Crystal, Symmetry, System, Method, Vacuum work function [eV]
BaCu9Si4(110) slab, "I4/mcm, no. 140", -, r²SCAN, 2.94
InIrO4, P2/c, (100) surface, r²SCAN, 6.62
MgAu2Ga, P63/mmc, (10-13) surface, r²SCAN+rVV10, 4.42
AuSn3Se2, P-3m1, (01-13) surface, r²SCAN+rVV10, 4.21